DFT results

Si (Fd-3m), C dopant on the Si lattice site at the Shockley partial with 90° between its line and Burgers vector, Burgers vector 1/6⟨112⟩, line along ⟨110⟩, glide plane (111), core structure: glide set, with the double-period reconstruction, one defect per 15.4 Å of line by DFT (r2SCAN) (remark: this method missed its lab check) -> E_b to the dislocation (E_b > 0 attractive), E_F − E_VBM = 0.07 eV 0.90 eV, E_b to the dislocation (E_b > 0 attractive), E_F − E_VBM = 0.59 eV 0.90 eV
SiC (F-43m), Si vacancy at the Si core of the Lomer edge dislocation, Burgers vector 1/2⟨110⟩, line along ⟨110⟩, glide plane (001), core structure: 5/7 ring, one defect per 12.3 Å of line by HSE06 on r2SCAN geometries (remark: the same calculation in r2SCAN missed its lab check in Si; the crystal between the cell's cores is strongly sheared; a neighbour fills the vacancy at the core or in the bulk) -> binding energy to the dislocation (positive = attractive) for a mid-gap Fermi level, charge state +1 at the core and +2 in the bulk 2.98 eV, defect–dislocation binding energy for q = +2, positive for attraction 2.89 eV, defect–dislocation binding energy for q = +1, positive for attraction 3.29 eV